Calculated properties

AuCoO<sub>2</sub> [R-3m, No. 166], temperature: 600, phases: crystal / DFT (r2SCAN) / volume of the crystal at 600 K from ab initio molecular dynamics 11.13 Å3/atom
AlAsF<sub>8</sub> [C2/m, No. 12], temperature: 600, phases: crystal / DFT (r2SCAN) / volume of the crystal at 600 K from ab initio molecular dynamics 12.60 Å3/atom